Q: What does LDA on rescaled PBEsol geometries give for the (0001) surface of ruthenium (Ru) [P63/mmc] (no reconstruction) (remark: not checked against measurements)?
A: The surface energy is 3.2 J/m².

Task: estimate the HSE06 on r2SCAN geometries result for an In atom (bonded to 5 O; 2.33 Å from the defect) at an O vacancy holding one H (charge +1; as H on metal; the missing O was bonded to 3 In; nearest metals In at 2.0 Å, In at 2.1 Å, In at 2.3 Å, Zn at 3.1 Å and In at 3.1 Å) in amorphous InGaZnO4 (remark: such values missed their lab check, which had only other elements; a learned potential made the glass).
Answer: quadrupole coupling C_Q of ¹¹⁵In 327 MHz

Q: What does ωB97M-V//PBE0-D3(BJ) give for the gas-phase reaction Co(guan)3 → Co(guan)2 + guan (guan: N,N'-diisopropyl-2-dimethylamidoguanidinato) (remark: not checked against measurements; the functionals disagree widely; a ground state's spin is unsure)?
A: The bond dissociation enthalpy at 298 K is 141.0 kJ/mol, the Gibbs energy of reaction at 298 K and 1 bar is 54 kJ/mol, the Gibbs energy of reaction at 500 K and 1 bar is -2 kJ/mol and the Gibbs energy of reaction at 700 K and 1 bar is -55 kJ/mol.

Q: What does one-shot HSE06 on r2SCAN+rVV10 orbitals and geometries give for a free-standing (111) slab of monoclinic (P21/c) ZrO2 with 5 cation layers (with 3 adsorbed NH3 per face in a 49 Å² surface unit cell) (remark: not checked against measurements; sensitive to the arrangement of H; the k-mesh can miss a band edge)?
A: The electron affinity (from the bulk band edge, mean of both faces) is -0.06 eV.

Task: estimate the GGA-PBEsol result for P substituting for Si at the coincidence interface of Si-terminated CoSi2(111) with N-terminated WC-type TaN(0001) (one solute atom per 0.86 nm², matched at 7:12 surface cells, rotated by 10.9°, TaN strained by -2.2% and -2.2%) (remark: not checked against measurements; an idealized interface, with no sites tried inside the TaN; a lower structure may exist; the clean interface may be only metastable).
Answer: segregation energy from a substitutional site in bulk CoSi2 (negative if bound) (most stable site) -0.19 eV

Task: estimate the rev-vdW-DF2 result for the reaction TiCpCl2* → TiCl2* + (Cp)* on Al-terminated Al3Ti(110) (remark: this method missed its lab check; DFT didn't follow the whole path; an earlier saddle may be higher).
Answer: activation barrier from the adsorbed reactant 1.39 eV

Task: estimate the ωB97M-V//r2SCAN+rVV10 result for HfI4 adsorbed on methylated a-SiO2 slab modeling SiOCH, bearing 2.8 Si-CH3 groups and 1.4 OH groups per nm² (cell footprint 1.45 nm²) (remark: not checked against measurements; one patch of a glass that a learned potential made; the slab may have a lower form).
Answer: molecular adsorption energy (negative if bound) -1.15 eV

Q: What does r2SCAN+SOC + Boltzmann transport with a constant mean free path give for LuAgPb [P-62m] (DFT-r2SCAN optimised crystal structure) (remark: the same calculation in r2SCAN missed its lab check; so anisotropic that a polycrystal's value can lie far from the mean)?
A: The apparent carrier density from the size of the mean Hall coefficient at 295 K is 0.506 ×10²² cm⁻³ and the Hall mobility at 295 K per nm of mean free path is 1.26 cm²/(V s).